Y2PdAu3Ga4 in P-4m2
functional: r2SCAN
mean Bader charge (Y): 1.81 e
mean Bader charge (Pd): -0.73 e
mean Bader charge (Au): -1.35 e
mean Bader charge (Ga): 0.29 e

Pt2InSn in P-6m2
functional: r2SCAN
permittivity at 633 nm (ε1): -10
permittivity at 633 nm (ε2): 11

ZnCoSnF6 in P312
functional: r2SCAN+U
volume: 14 Å³/atom

La5PtAg2 in Pbam
functional: r2SCAN
volume: 30 Å³/atom